First-principles data

DD-RSH-CAM predicts that zinc-site cerium in indium gallium zinc oxide (R3m) (remark: a further charge may be stable; not checked against measurements) has a most positive stable charge of 2 e and a minimum stable charge q_min of 0.00 e.
DD-RSH-CAM gives dysprosium-site calcium in bixbyite dysprosia (on the 8a site with 6 O neighbours at a mean 2.28 Å) (remark: a lower state may be missing; a further charge may be stable; this method missed its lab check) a most positive stable charge of 2 e and a minimum stable charge q_min of -1 e.